| Compound | System | Method | Remark | Activation energy relative to the separately adsorbed reactants [eV] |
|---|---|---|---|---|
| Co(tmeda)Cl$_2$* + Si* -> Co(tmeda)Cl* + SiCl* on the (0001) surface of cobalt | tmeda: tetramethylethylenediamine | optB88-vdW//rev-vdW-DF2 | the same calculation in rev-vdW-DF2 missed its lab check; a bond is so stretched that an adsorbate may be little more than its pieces; close to its periodic image, so may depend on the cell's size; only an estimate, as no saddle converged; further bonds break past the saddle | 0.46 |
| conversion of adsorbed CHCHCCH(O)CH$_2$CH$_2$CC and adsorbed oxygen into adsorbed CHCHCCH(O)CH$_2$CHCC and adsorbed OH on Rh(100) | - | r2SCAN+rVV10//rev-vdW-DF2 | the same calculation in rev-vdW-DF2 missed its lab check | 1.31 |
| conversion of adsorbed CCH$_2$CHCC and adsorbed oxygen into adsorbed CCHCHCC and adsorbed OH on Ir(100) | - | optB88-vdW//rev-vdW-DF2 | the same calculation in rev-vdW-DF2 missed its lab check | 1.26 |
| MoO$_2$Br$_2$* + SiCl$_3$* → MoO$_2$Br* + SiBrCl$_3$* on the Mo/Si-terminated tetragonal MoSi$_2$(110) surface | - | r2SCAN+rVV10//rev-vdW-DF2 | the same calculation in rev-vdW-DF2 missed its lab check | 0.80 |
| elementary step MoI$_4$* + Al* ⟶ MoI$_3$* + AlI* on Al-precovered Mo(110) at 14.3 Al per nm² | surface cell area 1.12 nm² | r2SCAN+rVV10//rev-vdW-DF2 | the same calculation in rev-vdW-DF2 missed its lab check on clean surfaces' barriers | 0.75 |